First-principles data

A Ga atom (bonded to 4 O at 1.80 to 1.87 Å) in low-density amorphous structure of InGaZnO4 at 4.75 grams per cubic centimetre (quenched sample no. 1, free of defects) was studied in DFT-r2SCAN (remark: such values missed their lab check; a learned potential made the glass; the sign means little, as η is near 1), where its nuclear quadrupole coupling constant C_Q of ⁷¹Ga equals -12.1 MHz and its EFG asymmetry parameter η equals 1.